Compound & Functional & Result \\
\hline
insertion of SiH$_{2}$ into the H$_{3}$C–SiH$_{3}$ bond & MP2 (Psi4, basis: jun-cc-pV(Q+d)Z) & barrier to insertion 36.69 kJ mol⁻¹ \\
the insertion of GaH into H3Si-NH2 & ωB97M-V (Psi4) & barrier to insertion 74.75 kJ mol⁻¹ \\
insertion of SnCl$_{2}$ into the H$_{3}$Si–GeH$_{3}$ bond & ωB97M-V (Psi4) & barrier to insertion 147.78 kJ mol⁻¹ \\
insertion of SnHCl into the H$_{3}$Si–PH$_{2}$ bond & ωB97M-V (PySCF) & barrier to insertion 93.98 kJ mol⁻¹ \\
insertion of Al(OH) into the H$_{3}$C–SiH$_{3}$ bond & CCSD(T) at the basis limit & barrier to insertion 176.84 kJ mol⁻¹; energy change of the reaction -68.50 kJ mol⁻¹; ΔE$_{ST}$ of the inserting species 295.92 kJ mol⁻¹ \\
the insertion of SiHCl into HOH2Si-NH2 & CCSD(T) (PySCF, basis: def2-TZVPD) & barrier to insertion -24.74 kJ mol⁻¹ \\
the insertion of SiH(NH2) into H3C-SiH3 & CCSD(T) at the basis limit & barrier to insertion 109.31 kJ mol⁻¹; energy change of the reaction -147.56 kJ mol⁻¹; ΔE$_{ST}$ of the inserting species 175.75 kJ mol⁻¹ \\
insertion of Al(SiH$_{3}$) into the H$_{3}$Si–SiH$_{2}$F bond & ωB97M-V (Psi4) & barrier to insertion 18.22 kJ mol⁻¹ \\
insertion of GeH$_{2}$ into the H$_{3}$C–SnH$_{3}$ bond & CCSD(T) at the basis limit & barrier to insertion 32.89 kJ mol⁻¹; energy change of the reaction -193.23 kJ mol⁻¹ \\
insertion of SiH$_{2}$ into the H$_{3}$Si–OSiH$_{3}$ bond & CCSD(T) at the basis limit & barrier to insertion -26.32 kJ mol⁻¹; energy change of the reaction -215.96 kJ mol⁻¹ \\
insertion of AlF into the H$_{3}$Si–NH$_{2}$ bond & CCSD(T) (Psi4, basis: cc-pV(T+d)Z) & barrier to insertion 70.87 kJ mol⁻¹ \\
the insertion of SiF(OH) into H3Si-OH & MP2 (PySCF) & barrier to insertion 33.96 kJ mol⁻¹ \\
insertion of BCl into the H$_{3}$Si–GeH$_{3}$ bond & ωB97M-V (PySCF) & barrier to insertion 57.26 kJ mol⁻¹ \\
insertion of SiH(NH$_{2}$) into the H$_{3}$Si–SH bond & CCSD(T) at the basis limit & barrier to insertion 29.97 kJ mol⁻¹; energy change of the reaction -160.62 kJ mol⁻¹ \\
insertion of AlH into the H$_{3}$Sn–OH bond & CCSD(T) at the basis limit & barrier to insertion -42.78 kJ mol⁻¹; energy change of the reaction -274.75 kJ mol⁻¹ \\
insertion of AlF into the H$_{3}$Si–OH bond & CCSD(T) at the basis limit & barrier to insertion 50.83 kJ mol⁻¹; energy change of the reaction -113.44 kJ mol⁻¹ \\
the insertion of BF into H3Si-Cl & MP2 (PySCF) & barrier to insertion 52.99 kJ mol⁻¹ \\
insertion of AlCl into the H$_{3}$Si–NH$_{2}$ bond & MP2 (Psi4, basis: jun-cc-pV(Q+d)Z) & barrier to insertion 59.77 kJ mol⁻¹ \\
the insertion of GeCl2 into H3C-SiH3 & CCSD(T) at the basis limit & barrier to insertion 165.00 kJ mol⁻¹; energy change of the reaction -56.16 kJ mol⁻¹; ΔE$_{ST}$ of the inserting species 273.47 kJ mol⁻¹ \\
insertion of SiH(OH) into the H$_{3}$Si–SiH$_{3}$ bond & CCSD(T) at the basis limit & barrier to insertion 36.83 kJ mol⁻¹; energy change of the reaction -165.06 kJ mol⁻¹; ΔE$_{ST}$ of the inserting species 169.08 kJ mol⁻¹ \\
the insertion of Al(CH3) into H3Si-SiH2CH3 & CCSD(T) at the basis limit & barrier to insertion 81.23 kJ mol⁻¹; energy change of the reaction -106.36 kJ mol⁻¹ \\
insertion of AlF into the H$_{3}$Si–GeH$_{3}$ bond & CCSD(T) at the basis limit & barrier to insertion 127.41 kJ mol⁻¹; energy change of the reaction -63.23 kJ mol⁻¹; ΔE$_{ST}$ of the inserting species 321.59 kJ mol⁻¹ \\
insertion of GeH(NH$_{2}$) into the H$_{3}$Si–GeH$_{3}$ bond & CCSD(T) at the basis limit & barrier to insertion 67.82 kJ mol⁻¹; energy change of the reaction -94.05 kJ mol⁻¹ \\
insertion of CF$_{2}$ into the H$_{3}$Si–OH bond & CCSD(T) (Psi4, basis: def2-TZVPD) & barrier to insertion 53.61 kJ mol⁻¹ \\